Computed values

- aqueous-phase [VF3(H2O)3], octahedral, S = 1: B3LYP-D4/C-PCM with no outer waters length of the shortest V–F bond 1.851 Å, longest bonded V–F distance 1.875 Å, shortest V–O(water) distance 2.126 Å, longest V–water bond distance 2.185 Å
- [VOF4(OH)]²⁻(aq), geometry: octahedral, multiplicity: 1: B3LYP-D4/C-PCM with no outer waters length of the shortest V–F bond 1.871 Å, longest bonded V–F distance 2.074 Å, length of the terminal V–oxo bond 1.597 Å, V–O(hydroxo) bond length 1.850 Å